{"compound": "InGaZnO₄ with an amorphous structure", "system": "O atom (of those within 4 Å) whose 1s level changes most at an O vacancy (charge +2)", "method": "HSE06 ΔSCF on r2SCAN geometries", "remark": "not checked against measurements; a learned potential made the glass; without the cell's charged background, about 0.2 eV higher per unit of positive charge; some sites include a lasting rearrangement of the glass", "avg. ΔBE(O 1s) (64 sites, vs. mean O BE of the defect-free film) [eV]": 0.40, "O 1s BE shift vs. the defect-free film's O mean (lowest of 64 sites) [eV]": -0.64, "O 1s BE shift vs. the defect-free film's O mean (highest of 64 sites) [eV]": 1.31, "O 1s core-level binding energy shift relative to the O average in the defect-free film, averaged over the 3 sites bonded to 2 Ga and 2 Zn [eV]": 0.43, "O 1s core-level binding energy shift relative to the O average in the defect-free film, averaged over the 4 sites bonded to 2 In and 1 Ga [eV]": 0.25, "mean O 1s core-level binding-energy shift over the 9 sites bonded to 2 In, 1 Ga and 1 Zn (relative to the O mean in the defect-free film) [eV]": 0.47}